{"formula": "Pb3 S1 Se2 Sn1 Te1", "sg": "Pmm2", "xc": "PBEsol", "remark": "doubtful: the cell and its end members may not have kept one structure", "formation energy referenced to the Pmm2 phases of Pb₄SSe₂Te and Sn₄SSe₂Te [meV per atom]": -3.051}
{"formula": "Pb2 S1 Se2 Sn2 Te1", "sg": "Pmm2", "xc": "HSE06", "remark": "doubtful: the cell and its end members may not have kept one structure", "formation energy referenced to the Pmm2 phases of Pb₄SSe₂Te and Sn₄SSe₂Te [meV per atom]": 2.797}
{"formula": "Pb1 S1 Se2 Sn3 Te1", "sg": "Pmm2", "xc": "HSE06", "remark": "doubtful: the cell and its end members may not have kept one structure", "formation energy referenced to the Pmm2 phases of Pb₄SSe₂Te and Sn₄SSe₂Te [meV per atom]": -1.264}